ordered Hg₀.₅Zn₀.₅Se₀.₇₅Te₀.₂₅ [C2, No. 5] by GGA-PBEsol → average of the 4 shortest interatomic distances from the Hg site 2.699 Å